Task: estimate the PBEsol at r2SCAN's lattice result for Al on Ga's site next to a vacancy of Ga in wurtzite GaN in P63mc (charge -3, C1 symmetry, local vibrational mode: the highest of 5 found about its light atoms, mainly a stretch of N-Al).
Answer: harm. freq. 836 cm⁻¹

Task: estimate the PBEsol on HSE06 geometries result for the Ca_Al–Vac_O pair in α-Al₂O₃ (charge 0, spin 1/2, about C1 symmetry, nucleus: O with 4 Al at 1.91 to 1.97 Å, 4.22 Å from the atom with the most spin).
Answer: a_iso(¹⁷O) -27.5 MHz, uniaxial hyperfine constant b of the oxygen-17 nucleus (A∥ = a + 2b) -4.16 MHz, e²qQ/h for ¹⁷O 2.73 MHz and Voronoi spin population of the atom 0.034 electrons